Simulation summary

| compound | system | functional | remark | result |
|---|---|---|---|---|
| amorphous SiO2 surface with an OH density of 4.1 nm⁻² | reaction WCl5 → WCl4* + Cl*, cell footprint 1.45 nm², gas pressure set to 10 Pa | transition-state theory on rev-vdW-DF2//r²SCAN+rVV10 | this method missed its lab check on sticking probabilities; one patch of a glass that a learned potential made; the slab has a lower form; with estimated vibrations | lg(k/s⁻¹) for the reaction starting from the adsorbed state, 250 °C -14.6 |
| amorphous HfO2 surface with an OH density of 6.7 nm⁻² | reaction SiMe3(NEt2) → SiMe3* + NEt2* (SiMe3(NEt2) = (diethylamino)trimethylsilane), cell footprint 1.19 nm², gas pressure set to 10 Pa | transition-state theory on HSE06-D3(BJ)//r²SCAN+rVV10 | r2SCAN+rVV10 missed its lab check on sticking probabilities; one patch of a glass that a learned potential made; with estimated vibrations | lg(k/s⁻¹) for the reaction starting from the adsorbed state, 250 °C -5.2 |
| amorphous Al2O3 with 7.2 OH per nm² | reaction Mo(CO)6 → Mo(CO)5* + CO at a full inhibitor layer of methanesulfonic acid (bound by MeSO3H + OH* → CH3SO3* + H2O; 3.6 per nm²), 1.11 nm² cell, gas at 10 Pa | transition-state theory on rev-vdW-DF2//r²SCAN+rVV10 | not checked against measurements; an unconfirmed saddle; one patch of a glass that a learned potential made; the slab has a lower form; with estimated vibrations | lg(k/s⁻¹) for the reaction starting from the adsorbed state, 250 °C -13.4 |
| bare (0001) face of ruthenium | reaction Hf(NEtMe)4 → Hf(NEtMe)3* + NEtMe* (Hf(NEtMe)4 = tetrakis(ethylmethylamido)hafnium) at a full inhibitor layer of 3-hexyne (bound by hexyne → C6H9* + ½ H2; 3.2 per nm²), less one molecule per cell,, cell footprint 1.57 nm², gas pressure set to 10 Pa | transition-state theory on optB88-vdW//r²SCAN+rVV10 | not checked against measurements; a structure isn't fully relaxed; from a constrained structure, not a true saddle; with estimated vibrations | lg(k/s⁻¹) for the reaction starting from the adsorbed state, 250 °C -13.6 |
| bare (110) face of tungsten | reaction WCl5 → WCl4* + Cl* at a full inhibitor layer of aniline (bound by aniline → C6H6N* + ½ H2; 2.0 per nm²), less one molecule per cell,, cell footprint 1.48 nm², gas pressure set to 10 Pa | transition-state theory on rev-vdW-DF2//r²SCAN+rVV10 | not checked against measurements; with estimated vibrations | lg(k/s⁻¹) for the reaction starting from the adsorbed state, 400 °C 11.1 |
| amorphous Si3N4 (4.3 NH2/nm², 4.3 NH/nm²) after the reaction Mo(cht)(CO)3 → Mo(cht)(CO)2* + CO | reaction Mo(cht)(CO)2* + H2 → MoH(cht)(CO)2* + H* (with that H on an atom that held the fragment), cell footprint 1.16 nm², gas pressure set to 10 Pa | transition-state theory on rev-vdW-DF2//r²SCAN+rVV10 | not checked against measurements; a lower path may exist; its edge-sharing tetrahedra may be unusually reactive; one patch of a glass that a learned potential made; the adsorbed and transition states count from slightly different forms of the surface; the reference surface relaxed to a lower form; the slab has a lower form; with estimated vibrations | lg(k/s⁻¹) for the reaction starting from the adsorbed state, 250 °C 1.0 |